Calculated properties

r2SCAN with HSE06 band edges run on HfZrO4 in P-1, #2, Cu replacing Zr (Cu_Zr), ordered phase of the alloy (remark: less sure for a partly filled d or f shell; the host's gap may be too narrow; this method missed its lab check) finished: (2−/3−) thermodynamic transition level above the valence band edge = 4.05 eV, (2−/3−) thermodynamic transition level below the conduction band edge = 1.33 eV
r2SCAN+rVV10+SOC run on C at the P site of monolayer black phosphorus (free-standing) (remark: depends on the cell's size; such values missed their lab check) finished: (+/0) thermodynamic transition level above the valence band edge = -0.24 eV, (+/0) thermodynamic transition level below the conduction band edge = 1.27 eV, vacuum-aligned ε(+1/0) = -5.44 eV
r2SCAN with HSE06 band edges run on monoclinic HfO2, Mo interstitial (Mo_i) (remark: a lower state may be missing; less sure for a partly filled d or f shell; an unsure finite-size correction; the host's gap may be too narrow) finished: (5+/4+) thermodynamic transition level above the valence band edge = 1.37 eV, (5+/4+) thermodynamic transition level below the conduction band edge = 4.31 eV, (4+/3+) thermodynamic transition level above the valence band edge = 1.95 eV, (4+/3+) thermodynamic transition level below the conduction band edge = 3.73 eV, (3+/2+) thermodynamic transition level above the valence band edge = 2.70 eV, (3+/2+) thermodynamic transition level below the conduction band edge = 2.98 eV
r²SCAN run on beta-Ga2O3 in C2/m, #12, Tc atom occupying a Ga lattice site, 6-coordinate Ga site, mean Ga–O bond length 2.00 Å, spin-only moments 2 μB (charge +2) and 3 μB (charge +1) (remark: this method missed its lab check) finished: (2+/+) thermodynamic transition level above the valence band edge = 0.31 eV, (2+/+) thermodynamic transition level below the conduction band edge = 2.72 eV
G₀W₀@r2SCAN + r2SCAN relaxation energies run on GaAl7N8 in Cm, #8, Ni interstitial (Ni_i), ordered phase of the alloy (remark: a lower state may be missing; less sure for a partly filled d or f shell; a charge may not be stable; the host's gap may be too narrow; not converged with the cell's size; not checked against measurements) finished: (0/−) thermodynamic transition level above the valence band edge = 5.49 eV, (−/2−) thermodynamic transition level above the valence band edge = 5.42 eV
DD-r2SCAN run on Ge, substitutional Co (Co_Ge), total spin moment of 2 μB in the -1 charge state and 3 μB in the -2 charge state (remark: depends on the cell's size; this level is far from its measurements) finished: (−/2−) thermodynamic transition level above the valence band edge = 0.34 eV, (−/2−) thermodynamic transition level below the conduction band edge = 0.37 eV [experiment: Ge (Fd-3m): defect level above the valence band 0.25 eV (for Co, acceptor, second of three levels), defect level below the conduction band 0.325 eV (for Co, substitutional, double acceptor (-/2-), apparent activation energy, DLTS)]
r2SCAN with HSE06 band edges + a hydrogenic model with r2SCAN's band mass run on inverse spinel Zn2SnO4 in P4122, #91, Mg interstitial (Mg_i) (remark: a lower state may be missing; the guest may have taken a host atom's site; the host's gap may be too narrow) finished: (2+/+) thermodynamic transition level above the valence band edge = 3.16 eV, (2+/+) thermodynamic transition level below the conduction band edge = 0.11 eV
r2SCAN+rVV10+SOC run on N_Se in free-standing monolayer 2H-WSe2 under 4% biaxial tensile strain (remark: such values missed their lab check) finished: (+/0) thermodynamic transition level above the valence band edge = -0.17 eV, (+/0) thermodynamic transition level below the conduction band edge = 1.14 eV, vacuum-aligned ε(+1/0) = -5.44 eV, (0/−) thermodynamic transition level above the valence band edge = 0.63 eV, (0/−) thermodynamic transition level below the conduction band edge = 0.33 eV, vacuum-aligned ε(0/-1) = -4.63 eV
G₀W₀@r2SCAN + r2SCAN relaxation energies run on monoclinic ZrO2 in P21/c, N on O's site, on the 4e site with 3 Zr + 1 O neighbours at a mean 2.21 Å (remark: the host's gap may be too narrow; not converged with the cell's size; not checked against measurements) finished: (2+/0) thermodynamic transition level above the valence band edge = 1.88 eV, (0/−) thermodynamic transition level above the valence band edge = 2.03 eV
G₀W₀@r2SCAN + r2SCAN relaxation energies run on 4H-SiC in P63mc, interstitial P (remark: a lower state may be missing; the host's gap may be too narrow; not converged with the cell's size; not checked against measurements) finished: (+/−) thermodynamic transition level above the valence band edge = 2.38 eV
DD-RSH-CAM run on rhombohedral MoS2, Ge replacing S (Ge_S), 3a site, CN = 3 (Mo), d_avg = 2.40 Å (remark: not converged with the cell's size) finished: (0/−) thermodynamic transition level above the valence band edge = 0.16 eV, (0/−) thermodynamic transition level below the conduction band edge = 1.22 eV
DD-RSH-CAM run on ferroelectric LiNbO3 in R3c, Ni on Li's site (remark: less sure for a partly filled d or f shell; a charge may not be stable; this method missed its lab check) finished: (+/0) thermodynamic transition level above the valence band edge = 5.26 eV, (+/0) thermodynamic transition level below the conduction band edge = 1.03 eV, (0/−) thermodynamic transition level above the valence band edge = 5.45 eV, (0/−) thermodynamic transition level below the conduction band edge = 0.84 eV